Calculations on trigonal CaS₂TeZn₂ (P3m1) with r2SCAN meta-GGA yield a hole mass (harmonic mean over directions) of 0.334 m_e.